Calculated properties

With r²SCAN+rVV10, we obtain for the band of the rock of CH3 bonded to Si (mixed with the antisymmetric Si-C stretch of CH3 bonded to Si; the 2nd highest in wavenumber of 3 such; 2 modes per cell) at the reacting site before the step O-SiMe3* + ZrCl4 → O-ZrCl3* + SiMe3Cl (earlier: SiMe3(NMe2) binds at O-H and loses NMe2 as HNMe2) on (101) surface of α-cristobalite SiO2 with 4.9 Q³ silanols/nm² (simulation cell of 1.6 nm²) (remark: such values missed their lab check in r2SCAN+rVV10) a ν̃_harm of the band's lowest-wavenumber component of 758 cm-1 and a harmonic wave number of the uppermost mode in the band of 768 cm-1.